Calculated properties

Within r²SCANh, Bi2La2O12Ti3 [Aea2] is found to have a ΔEf of -3.0 eV atom⁻¹.

InSe4Zr3 [Pm-3m] was studied in PBEsol, where its ΔEf equals -0.9 eV atom⁻¹.

Mg2TiN2F2 [R-3m] was studied in r2SCAN, where its ΔEf equals -2.5 eV atom⁻¹.

Within r2SCAN, Po2Te [P4/mmm] is found to have a ΔEf of 0.0 eV atom⁻¹.

RuTa4Te4 [Ibam] was studied in vdW-DF3-opt2, where its ΔEf equals -0.3 eV atom⁻¹.

Ir2Si3S3 [R-3] was studied in r²SCAN+rVV10, where its ΔEf equals -0.7 eV atom⁻¹.

Within r2SCAN, γ-BeCu is found to have a ΔEf of -0.1 eV atom⁻¹.

BNb2 [Cmcm] was studied in r2SCAN, where its ΔEf equals -0.5 eV atom⁻¹.

BRb3Se3 [P6_3/m] was studied in HSE06, where its ΔEf equals -1.0 eV atom⁻¹.

Within r2SCAN, F3MgNZn2 [P4/mmm] is found to have a ΔEf of -2.1 eV atom⁻¹.

Within HSE06+D3, HgSb2 [R-3m] is found to have a ΔEf of 0.1 eV atom⁻¹.

Within r2SCAN, Ga4SeY3 [R-3m] is found to have a ΔEf of -1.1 eV atom⁻¹.

La6O10 [P-31m] was studied in r2SCAN, where its ΔEf equals -3.4 eV atom⁻¹.

PbPtO3 [R-3] was studied in r²SCAN+rVV10, where its ΔEf equals -0.9 eV atom⁻¹.

CsS2Sb [C2/c] was studied in r²SCAN+rVV10, where its ΔEf equals -0.9 eV atom⁻¹.

Cu2S3Si [Imm2] was studied in r2SCAN, where its ΔEf equals -0.5 eV atom⁻¹.

rhombohedral aluminium trifluoride was studied in r2SCAN, where its ΔEf equals -3.9 eV atom⁻¹. Experiment gives it a formation enthalpy of -1504.1 kJ/mol (hexagonal, 298 K).

Within r2SCAN, inverse Heusler CoFe2Ga is found to have a ΔEf of -0.1 eV atom⁻¹.

Mg3Bi2 (trimagnesium dibismuthide) [P4_2/nmc] was studied in r2SCAN, where its ΔEf equals -0.3 eV atom⁻¹. Experiment gives Mg3Bi2 (P-3m1) a formation enthalpy of -0.317 eV/atom.

Sc2O2S [P-3m1] was studied in HSE06, where its ΔEf equals -3.2 eV atom⁻¹. As measured, Sc2O2S (hexagonal, P63/mmc) has a formation enthalpy of -1828 kJ/mol (298 K).

Within r²SCAN+rVV10, ordered W0.5Mo0.5S2 [P-6m2] is found to have a ΔEf of -0.9 eV atom⁻¹.

Within r2SCAN, Ho3MgBi5 [P63/mcm] is found to have a ΔEf of -0.6 eV atom⁻¹.

ordered In2Te3.5Se1.5 [Pm] was studied in r²SCAN+rVV10, where its ΔEf equals -0.4 eV atom⁻¹.

Co12K4NaTe12 [Cmmm] was studied in r2SCAN, where its ΔEf equals -0.3 eV atom⁻¹.

Within r²SCAN+D4, BrSbTe [Pnma] is found to have a ΔEf of -0.4 eV atom⁻¹.

Within r2SCAN, B2Si [P6/mmm] is found to have a ΔEf of 0.6 eV atom⁻¹.

Within r2SCAN, Ba3SSn [Pnma] is found to have a ΔEf of -1.4 eV atom⁻¹.

Within r2SCAN, Al4Ge2Mn3 [C2] is found to have a ΔEf of -0.1 eV atom⁻¹.

Cu3NiS5Si [P1] was studied in r2SCAN, where its ΔEf equals -0.5 eV atom⁻¹.

Within r2SCAN, NaNiF5 [P212121] is found to have a ΔEf of -2.1 eV atom⁻¹.

Ba4Ga12P6Sn4Zn [I-43m] was studied in r2SCAN, where its ΔEf equals -0.5 eV atom⁻¹.

Tm2BeB3C2 [Pmc21] was studied in r2SCAN, where its ΔEf equals -0.6 eV atom⁻¹.